First-principles data

At the G₀W₀@r2SCAN level, trigonal Ga1 In1 O6 Te1 (P321) shows a calculated minimum direct gap minus fundamental gap from G0W0, excluding exciton binding of 0.04 eV.